DFT results

Within DFT-r2SCAN, wurtzite-type AlN with In substituting 25% of the cations in c-axis-oriented columns (Al36In12N48 periodic cell, no epitaxial constraint, relaxed lattice) is found to have a longitudinal sound speed along c at open circuit of 8.95 km/s.

A Zn atom (bonded to 4 O; 3.90 Å from the defect) at an O vacancy (charge 0; the missing O was bonded to 1 Ga and 3 Zn; nearest metals Zn at 2.1 Å, Zn at 2.1 Å, Zn at 2.5 Å, Ga at 2.6 Å and Ga at 3.1 Å) in amorphous mixed oxide of indium, gallium and zinc in the atomic proportions 1:3:6 was studied in DFT-r2SCAN (remark: not checked against measurements; a learned potential made the glass; with the core hole its sign may differ), where its initial-state Zn 1s binding-energy shift (relative to its element's mean in the defect-free film) equals 0.04 eV and its initial-state Zn 1s binding-energy shift (relative to the same atom without the defect) equals 0.05 eV.

Within r²SCAN with half a core hole, the mean spectrum of 8 random O atoms in amorphous In-Ga-Zn oxide (In:Ga:Zn = 10:1:1) (defect-free, quenched sample 1, 1 eV broadening, energy scale calibrated to ZnO's measured peak) (remark: not checked against measurements; a learned potential made the glass) is found to have a peak cross-section of the O K-edge absorption (1st of 2 peaks) of 1.04 Mb and a peak cross-section of the O K-edge absorption (2nd of 2 peaks) of 0.90 Mb.

gaseous InMe2(NEtMe) (name: (ethylmethylamido)dimethylindium) was studied in B2GP-PLYP-D3(BJ)//ωB97X-D3(BJ) (remark: not checked against measurements), where its vertical ionization energy equals 7.41 eV, its adiabatic ionization energy equals 6.87 eV, its adiabatic electron affinity equals 0.28 eV and its anion vertical detachment energy equals 1.04 eV.